First-principles data

HSE06 ΔSCF on r2SCAN+rVV10 geometries run on hydroxylated monoclinic HfO₂(1̄11) surface (2.3 terminal OH/nm², 2.3 bridging OH/nm²), surface O atom (bonded to Hf, and to Si of the adsorbate; level with the adsorbate-free surface's top heavy atom) beside the adsorbed product of the step O-SiH2(NHtBu)* + H2O → O-SiH2(OH)* + tBuNH2 (earlier: SiH2(NHtBu)2 binds at O-H and loses NHtBu as tBuNH2), coverage 0.76 × 10¹⁴ cm⁻² (remark: its lab check passed, but had no case like this; the product may have lower forms) finished: E_B(O 1s) (adsorbate-free surface E_vac = 0, calibrated to one experimental line) = 535.34 eV, E_B(O 1s) − E_B(substrate O 1s) = 0.15 eV